Relaxed structures from a DFT study of the reaction H2 → H* + H* (dissociative adsorption) on bare Ti(0001)

They can include metastable forms and reference structures, such as a clean host or a free molecule. Learned potentials proposed many of the starting structures, and made any amorphous part.

A slab (H2Ti64, net moment 0.6 μB), relaxed in r2SCAN+rVV10 with the first 32 atoms held:
66
Lattice="11.7103 0 0 -5.8552 10.1414 0 0 0 27.5" pbc="T T F"
Ti 0 1.69 6
Ti 2.928 1.69 6
Ti 5.855 1.69 6
Ti 8.783 1.69 6
Ti -1.464 4.226 6
Ti 1.464 4.226 6
Ti 4.391 4.226 6
Ti 7.319 4.226 6
Ti -2.928 6.761 6
Ti 0 6.761 6
Ti 2.928 6.761 6
Ti 5.855 6.761 6
Ti -4.391 9.296 6
Ti -1.464 9.296 6
Ti 1.464 9.296 6
Ti 4.391 9.296 6
Ti 1.464 0.845 8.313
Ti 4.391 0.845 8.313
Ti 7.319 0.845 8.313
Ti 10.246 0.845 8.313
Ti 0 3.381 8.313
Ti 2.928 3.381 8.313
Ti 5.855 3.381 8.313
Ti 8.783 3.381 8.313
Ti -1.464 5.916 8.313
Ti 1.464 5.916 8.313
Ti 4.391 5.916 8.313
Ti 7.319 5.916 8.313
Ti -2.928 8.451 8.313
Ti 0 8.451 8.313
Ti 2.928 8.451 8.313
Ti 5.855 8.451 8.313
Ti 0.001 1.689 10.773
Ti 2.927 1.69 10.773
Ti 5.855 1.691 10.773
Ti 8.783 1.689 10.773
Ti -1.465 4.225 10.772
Ti 1.465 4.225 10.772
Ti 4.391 4.225 10.772
Ti 7.318 4.225 10.772
Ti -2.926 6.76 10.773
Ti -0.001 6.758 10.773
Ti 2.928 6.761 10.772
Ti 5.855 6.761 10.773
Ti -4.39 9.294 10.773
Ti -1.463 9.296 10.773
Ti 1.463 9.294 10.772
Ti 4.391 9.297 10.773
Ti 1.464 0.844 12.973
Ti 4.392 0.844 12.974
Ti 7.318 0.843 12.972
Ti 10.247 0.845 12.975
Ti 0 3.382 12.971
Ti 2.928 3.381 12.972
Ti 5.855 3.382 12.973
Ti 8.782 3.381 12.972
Ti -1.464 5.915 12.974
Ti 1.465 5.916 12.974
Ti 4.391 5.915 12.973
Ti 7.32 5.916 12.973
Ti -0.001 8.449 12.972
Ti -2.928 8.45 12.972
Ti 2.928 8.452 12.973
Ti 5.855 8.452 12.972
H 1.284 9.456 19.137
H 1.706 8.89 19.364

A slab (H2Ti64, net moment 0.6 μB), relaxed in r2SCAN+rVV10 with the first 32 atoms held:
66
Lattice="11.7103 0 0 -5.8552 10.1414 0 0 0 27.5" pbc="T T F"
Ti 0 1.69 6
Ti 2.928 1.69 6
Ti 5.855 1.69 6
Ti 8.783 1.69 6
Ti -1.464 4.226 6
Ti 1.464 4.226 6
Ti 4.391 4.226 6
Ti 7.319 4.226 6
Ti -2.928 6.761 6
Ti 0 6.761 6
Ti 2.928 6.761 6
Ti 5.855 6.761 6
Ti -4.391 9.296 6
Ti -1.464 9.296 6
Ti 1.464 9.296 6
Ti 4.391 9.296 6
Ti 1.464 0.845 8.313
Ti 4.391 0.845 8.313
Ti 7.319 0.845 8.313
Ti 10.246 0.845 8.313
Ti 0 3.381 8.313
Ti 2.928 3.381 8.313
Ti 5.855 3.381 8.313
Ti 8.783 3.381 8.313
Ti -1.464 5.916 8.313
Ti 1.464 5.916 8.313
Ti 4.391 5.916 8.313
Ti 7.319 5.916 8.313
Ti -2.928 8.451 8.313
Ti 0 8.451 8.313
Ti 2.928 8.451 8.313
Ti 5.855 8.451 8.313
Ti -0.002 1.691 10.773
Ti 2.927 1.691 10.772
Ti 5.857 1.688 10.772
Ti 8.778 1.689 10.776
Ti -1.464 4.225 10.773
Ti 1.462 4.225 10.774
Ti 4.389 4.226 10.772
Ti 7.319 4.228 10.772
Ti -2.928 6.761 10.774
Ti 0 6.759 10.772
Ti 2.925 6.761 10.773
Ti 5.854 6.761 10.774
Ti -4.392 9.296 10.773
Ti -1.467 9.296 10.771
Ti 1.464 9.3 10.774
Ti 4.392 9.295 10.773
Ti 1.463 0.845 12.973
Ti 4.391 0.845 12.97
Ti 7.315 0.845 12.982
Ti 10.245 0.845 12.974
Ti -0.001 3.381 12.975
Ti 2.927 3.381 12.974
Ti 5.854 3.38 12.969
Ti 8.781 3.381 12.973
Ti -1.464 5.915 12.974
Ti 1.463 5.916 12.975
Ti 4.391 5.916 12.973
Ti 7.318 5.917 12.975
Ti -2.928 8.452 12.975
Ti -0.002 8.451 12.969
Ti 2.926 8.452 12.973
Ti 5.855 8.451 12.975
H 7.083 1.293 16.627
H 7.108 0.561 16.758

A slab (H2Ti64, net moment 1.8 μB), relaxed in r2SCAN+rVV10 with the first 32 atoms held:
66
Lattice="11.7103 0 0 -5.8552 10.1414 0 0 0 27.5" pbc="T T F"
Ti 0 1.69 6
Ti 2.928 1.69 6
Ti 5.855 1.69 6
Ti 8.783 1.69 6
Ti -1.464 4.226 6
Ti 1.464 4.226 6
Ti 4.391 4.226 6
Ti 7.319 4.226 6
Ti -2.928 6.761 6
Ti 0 6.761 6
Ti 2.928 6.761 6
Ti 5.855 6.761 6
Ti -4.391 9.296 6
Ti -1.464 9.296 6
Ti 1.464 9.296 6
Ti 4.391 9.296 6
Ti 1.464 0.845 8.313
Ti 4.391 0.845 8.313
Ti 7.319 0.845 8.313
Ti 10.246 0.845 8.313
Ti 0 3.38 8.313
Ti 2.928 3.38 8.313
Ti 5.855 3.38 8.313
Ti 8.783 3.38 8.313
Ti -1.464 5.916 8.313
Ti 1.464 5.916 8.313
Ti 4.391 5.916 8.313
Ti 7.319 5.916 8.313
Ti -2.928 8.451 8.313
Ti 0 8.451 8.313
Ti 2.928 8.451 8.313
Ti 5.855 8.451 8.313
Ti 5.869 1.669 10.733
Ti 1.449 9.317 10.735
Ti -0.004 1.695 10.777
Ti 2.938 1.693 10.779
Ti 8.762 1.682 10.757
Ti -1.463 4.218 10.778
Ti 1.454 4.221 10.783
Ti 4.38 4.227 10.773
Ti 7.327 4.232 10.755
Ti -2.937 6.767 10.774
Ti 0.009 6.77 10.778
Ti 2.923 6.751 10.773
Ti 5.845 6.756 10.77
Ti -4.389 9.289 10.773
Ti -1.474 9.287 10.761
Ti 4.398 9.302 10.757
Ti 5.863 3.357 12.923
Ti 2.909 8.467 12.926
Ti 1.465 0.842 12.966
Ti 4.435 0.84 12.965
Ti 7.333 0.849 13.009
Ti 10.223 0.855 12.979
Ti -0.009 3.375 12.987
Ti 2.924 3.38 12.98
Ti 8.775 3.356 12.982
Ti -1.465 5.92 12.962
Ti 1.461 5.914 12.981
Ti 4.388 5.914 12.979
Ti 7.316 5.909 12.967
Ti -2.916 8.459 12.979
Ti 0.019 8.489 12.973
Ti 5.849 8.453 12.964
H 6.93 0.654 14.881
H 7.638 1.125 14.891

A slab (H2Ti64, net moment 2.7 μB), relaxed in r2SCAN+rVV10 with the first 32 atoms held:
66
Lattice="11.7103 0 0 -5.8552 10.1414 0 0 0 27.5" pbc="T T F"
Ti 0 1.69 6
Ti 2.928 1.69 6
Ti 5.855 1.69 6
Ti 8.783 1.69 6
Ti -1.464 4.226 6
Ti 1.464 4.226 6
Ti 4.391 4.226 6
Ti 7.319 4.226 6
Ti -2.928 6.761 6
Ti 0 6.761 6
Ti 2.928 6.761 6
Ti 5.855 6.761 6
Ti -4.391 9.296 6
Ti -1.464 9.296 6
Ti 1.464 9.296 6
Ti 4.391 9.296 6
Ti 1.464 0.845 8.313
Ti 4.391 0.845 8.313
Ti 7.319 0.845 8.313
Ti 10.246 0.845 8.313
Ti 0 3.381 8.313
Ti 2.928 3.381 8.313
Ti 5.855 3.381 8.313
Ti 8.783 3.381 8.313
Ti -1.464 5.916 8.313
Ti 1.464 5.916 8.313
Ti 4.391 5.916 8.313
Ti 7.319 5.916 8.313
Ti -2.928 8.451 8.313
Ti 0 8.451 8.313
Ti 2.928 8.451 8.313
Ti 5.855 8.451 8.313
Ti 5.851 1.688 10.724
Ti 8.787 1.688 10.724
Ti -0.005 1.687 10.782
Ti 2.932 1.688 10.782
Ti -1.471 4.229 10.771
Ti 1.464 4.234 10.762
Ti 4.398 4.229 10.771
Ti 7.318 4.21 10.781
Ti -2.926 6.764 10.78
Ti 0.001 6.758 10.776
Ti 2.927 6.758 10.776
Ti 5.853 6.763 10.78
Ti -4.391 9.294 10.776
Ti -1.468 9.305 10.778
Ti 1.463 9.312 10.774
Ti 4.395 9.306 10.778
Ti 1.464 0.835 12.975
Ti 4.443 0.865 12.997
Ti 7.319 0.908 12.996
Ti 10.195 0.866 12.998
Ti 5.838 3.333 12.99
Ti 8.799 3.333 12.99
Ti 0.012 3.391 12.962
Ti 2.916 3.39 12.963
Ti -1.472 5.912 12.977
Ti 1.464 5.92 12.977
Ti 4.399 5.912 12.977
Ti 7.319 5.896 12.97
Ti -2.928 8.462 12.978
Ti 0.001 8.454 12.964
Ti 2.926 8.455 12.964
Ti 5.855 8.462 12.978
H 5.873 1.689 14.066
H 8.765 1.69 14.066

A slab (H2Ti64, net moment 2.5 μB), relaxed in r2SCAN+rVV10 with the first 32 atoms held:
66
Lattice="11.7103 0 0 -5.8552 10.1414 0 0 0 27.5" pbc="T T F"
Ti 0 1.69 6
Ti 2.928 1.69 6
Ti 5.855 1.69 6
Ti 8.783 1.69 6
Ti -1.464 4.226 6
Ti 1.464 4.226 6
Ti 4.391 4.226 6
Ti 7.319 4.226 6
Ti -2.928 6.761 6
Ti 0 6.761 6
Ti 2.928 6.761 6
Ti 5.855 6.761 6
Ti -4.391 9.296 6
Ti -1.464 9.296 6
Ti 1.464 9.296 6
Ti 4.391 9.296 6
Ti 1.464 0.845 8.313
Ti 4.391 0.845 8.313
Ti 7.319 0.845 8.313
Ti 10.246 0.845 8.313
Ti 0 3.381 8.313
Ti 2.928 3.381 8.313
Ti 5.855 3.381 8.313
Ti 8.783 3.381 8.313
Ti -1.464 5.916 8.313
Ti 1.464 5.916 8.313
Ti 4.391 5.916 8.313
Ti 7.319 5.916 8.313
Ti -2.928 8.451 8.313
Ti 0 8.451 8.313
Ti 2.928 8.451 8.313
Ti 5.855 8.451 8.313
Ti 2.907 1.692 10.746
Ti 5.865 1.696 10.747
Ti -1.452 4.232 10.738
Ti -1.473 9.278 10.746
Ti -0.006 1.7 10.77
Ti 8.77 1.667 10.789
Ti 1.476 4.246 10.771
Ti 4.425 4.195 10.794
Ti 7.294 4.223 10.788
Ti -2.92 6.749 10.77
Ti 0.025 6.76 10.772
Ti 2.93 6.762 10.784
Ti 5.863 6.78 10.764
Ti -4.386 9.297 10.783
Ti 1.453 9.34 10.794
Ti 4.412 9.294 10.765
Ti 4.385 0.841 12.929
Ti 8.812 3.397 12.942
Ti 1.456 0.842 12.968
Ti 10.252 0.839 12.967
Ti 0.003 3.392 12.953
Ti 2.916 3.369 12.96
Ti -1.451 5.912 12.955
Ti 1.473 5.922 12.993
Ti 4.421 5.885 12.957
Ti 7.316 5.924 12.965
Ti -2.933 8.444 12.969
Ti -0.017 8.446 12.959
Ti 5.847 8.446 12.984
Ti 2.915 8.493 12.957
Ti 7.265 0.926 13.079
Ti 5.898 3.295 13.08
H 5.7 1.6 14.078
H 7.481 2.629 14.067

A slab (H2Ti64, net moment 2.6 μB), relaxed in r2SCAN+rVV10 with the first 32 atoms held:
66
Lattice="11.7103 0 0 -5.8552 10.1414 0 0 0 27.5" pbc="T T F"
Ti 0 1.69 6
Ti 2.928 1.69 6
Ti 5.855 1.69 6
Ti 8.783 1.69 6
Ti -1.464 4.226 6
Ti 1.464 4.226 6
Ti 4.391 4.226 6
Ti 7.319 4.226 6
Ti -2.928 6.761 6
Ti 0 6.761 6
Ti 2.928 6.761 6
Ti 5.855 6.761 6
Ti -4.391 9.296 6
Ti -1.464 9.296 6
Ti 1.464 9.296 6
Ti 4.391 9.296 6
Ti 1.464 0.845 8.313
Ti 4.391 0.845 8.313
Ti 7.319 0.845 8.313
Ti 10.246 0.845 8.313
Ti 0 3.38 8.313
Ti 2.928 3.38 8.313
Ti 5.855 3.38 8.313
Ti 8.783 3.38 8.313
Ti -1.464 5.916 8.313
Ti 1.464 5.916 8.313
Ti 4.391 5.916 8.313
Ti 7.319 5.916 8.313
Ti -2.928 8.451 8.313
Ti 0 8.451 8.313
Ti 2.928 8.451 8.313
Ti 5.855 8.451 8.313
Ti -0.008 1.675 10.764
Ti 2.919 1.698 10.77
Ti 5.876 1.686 10.779
Ti 8.784 1.691 10.786
Ti -1.48 4.226 10.764
Ti 1.473 4.231 10.781
Ti 4.399 4.21 10.775
Ti 7.315 4.231 10.772
Ti 0.003 6.749 10.77
Ti -2.924 6.769 10.772
Ti 2.917 6.776 10.774
Ti 5.859 6.763 10.757
Ti -4.382 9.295 10.771
Ti -1.474 9.291 10.757
Ti 1.471 9.317 10.779
Ti 4.394 9.29 10.773
Ti 4.396 0.844 12.947
Ti -0.016 3.371 12.947
Ti 4.391 5.916 12.947
Ti 0.002 8.455 12.947
Ti 1.456 0.848 12.965
Ti 10.224 0.822 12.998
Ti 7.346 0.861 13.042
Ti 2.936 3.38 12.981
Ti 5.883 3.361 13.001
Ti 8.752 3.373 12.997
Ti -1.464 5.907 12.966
Ti 1.468 5.923 12.981
Ti 7.318 5.922 12.96
Ti 5.861 8.447 12.961
Ti -2.922 8.454 12.976
Ti 2.925 8.486 13.001
H 7.32 2.541 14.072
H 2.933 10.14 14.072
